an m-Hf0.5Zr0.5O2 (-101) slab in vacuum (P21/c, 8 cation layers) (hafnium planes alternating with zirconium planes, each surface carrying 3 NH in place of 3 O per 35 Å² cell) was studied in HSE06 on r²SCAN+rVV10 geometries (remark: not checked against measurements; sensitive to the arrangement of H; the k-mesh can miss a band edge), where its electron affinity (from the bulk band edge, mean of both faces) equals 0.75 eV.
Within r²SCAN+rVV10, an m-HfO2 (-111) slab in vacuum (P21/c, 5 cation layers) (double-sided NH3 adsorption, 3 per side per 44 Å² cell) (remark: not checked against measurements; sensitive to the arrangement of H; the k-mesh can miss a band edge) is found to have an electron affinity (from the bulk band edge, mean of both faces) of -0.08 eV.
Within r²SCAN+rVV10, a slab model of the orthorhombic Pca21 ZrO2 (111) surface (free-standing, 3 cation layers) (polar axis: c, adsorbed H2O: 4 per face, cell area: 46 Å²) (remark: not checked against measurements; some molecules are loosely bound and turn easily; sensitive to the arrangement of H; the k-mesh can miss a band edge) is found to have an electron affinity (from the bulk band edge, polarization's positive face) of 1.21 eV and an electron affinity (from the bulk band edge, polarization's negative face) of 1.71 eV.
a free-standing (001)-cut membrane of rutile-structured TiO2 (P42/mnm) comprising 10 cationic layers (both in-plane lattice parameters strained by +2%, bare faces) was studied in one-shot HSE06 on r²SCAN+rVV10 orbitals and geometries (remark: not checked against measurements; one-shot gaps come out too wide in this compound; the k-mesh can miss a band edge), where its electron affinity (from the bulk band edge, face with the higher vacuum level) equals 2.80 eV and its electron affinity (from the bulk band edge, face with the lower vacuum level) equals 2.76 eV.